| Formula | Symmetry | Theory | Result | experiment |
|---|---|---|---|---|
| Bi₂AgO₂Br₃ | Imm2 | r2SCANh | volume 23 Å³ per atom | - |
| MgNd₂Te₄ | Fd-3m | GGA-PBE | density 5.15 g/cm³; energy above competing phases 52 meV/atom | - |
| Lu₂S₃ | Fddd | GGA-PBE | volume 24 Å³ per atom | - |
| BC₂N | R3m | r2SCANh | computed band gap 4.9 eV | BC2N (phase not stated): band gap 2.0 eV |